Calculated properties

ZnBeO2 in Pna2_1; an optimally tuned hybrid with spin-orbit coupling; computed bandgap energy 5.97 eV